compound; symmetry; theory; remark; atomic volume [A^3/atom]
RuCo2Ni2RhAl6; Pmm2, No. 25; MACE-MPA-0 (machine-learned potential); -; 12
ordered Cd0.8Hg0.2Se0.2Te0.8; Imm2, No. 44; r2SCAN; -; 34
FeSi4As4; P1, No. 1; SevenNet-l3i5 (machine-learned potential); -; 18
Nb2B3; Cmcm, No. 63; PBEsol; -; 10
SrEuCa12; R-3; PBEsol; -; 41
Mo3Rh; Pm-3n, No. 223; HSE06; -; 15
MoWCoNi2Si4; Cm, No. 8; PET-OMat-S (machine-learned potential); -; 14
ordered Mo0.5W0.5Ru2Ni2; Amm2, No. 38; MACE-MPA-0 (machine-learned potential); -; 13
Ca3Cu7MgZn; R-3m, No. 166; PET-OMAD-S (machine-learned potential); -; 17
Sr4Pb4S4Te3Se; R3m; PBEsol; -; 30
Te2O2SeS; Pm, No. 6; HSE06+D3; -; 20
Ti6Ni7; R-3m, No. 166; MEAM (force field); -; 14
Na2LiRh3S6; R-3, No. 148; r2SCAN; -; 17
Ag2HgGeS3Se; Cm, No. 8; HSE06; -; 24
CoPtPdNi; I-4m2; r2SCAN; doubtful: the cell isn't fully relaxed; 13
Pd8As2P; C2/m, No. 12; PET-MAD-S 1.6 (machine-learned potential); -; 15